According to PBEsol on HSE06 geometries, a Pb_Zr center in monoclinic ZrO2 (charge +1, spin 1/2, about C1 symmetry, nucleus: O with 2 Zr at 2.08 to 2.13 Å, 1 O at 2.31 Å and 1 Pb at 2.49 Å, with the most spin) has an isotropic ¹⁷O hyperfine coupling a of -29.1 MHz, an axial ¹⁷O hyperfine coupling b (A∥ = a + 2b) of -64.4 MHz, a quadrupole coupling eQVzz/h of ¹⁷O of -7.75 MHz and a net spin on the atom (in its Voronoi cell) of 0.427 electrons. According to HSE06, the Sc_Hf–Ta_Hf pair in monoclinic HfO2 [P21/c] (charge +1, spin 1/2, about C1 symmetry, nucleus: O with 2 Hf at 2.03 to 2.11 Å and 1 Sc at 2.05 Å, 2.77 Å from the atom with the most spin) has an isotropic ¹⁷O hyperfine coupling a of -6.35 MHz, an axial ¹⁷O hyperfine coupling b (A∥ = a + 2b) of -6.22 MHz, a quadrupole coupling eQVzz/h of ¹⁷O of 0.72 MHz, a field-gradient asymmetry η of 0.46, a net spin on the atom (in its Voronoi cell) of 0.035 electrons and a net s spin on the atom (in its PAW sphere) of 0.001 electrons. At the DD-PBE0 on HSE06 geometries level, the Ge_Al–Mg_Al pair in alpha-Al2O3 (charge -1, spin 1/2, about C3 symmetry, nucleus: O with 3 Al at 1.82 to 1.94 Å and 1 Ge at 2.04 Å, 2.04 Å from the atom with the most spin, mean of 3 alike) (remark: this charge is never the stable one) shows an isotropic ¹⁷O hyperfine coupling a of -138 MHz, an axial ¹⁷O hyperfine coupling b (A∥ = a + 2b) of -19.9 MHz, a quadrupole coupling eQVzz/h of ¹⁷O of 2.44 MHz and a net spin on the atom (in its Voronoi cell) of 0.121 electrons.